With GGA-PBE, we obtain for GaYN2 (space group No. 156) a lowest optical phonon frequency at Γ (imaginary shown as negative) of 118.2 cm-1.

Calculations on TaMoO4 (space group No. 14) with MACE-MPA-0 (machine-learned potential) yield a lowest optical phonon frequency at Γ (imaginary shown as negative) of -53.50 cm-1.

Calculations on α-MoB2 (space group P6/mmm) (-3% biaxial strain in the (0001) plane, other dimensions held) with PET-OMAD-S (machine-learned potential) yield a lowest optical phonon frequency at Γ (imaginary shown as negative) of 351.6 cm-1.

With GGA-PBEsol, we obtain for AlSnTe2 (space group No. 123) a lowest optical phonon frequency at Γ (imaginary shown as negative) of 45.20 cm-1.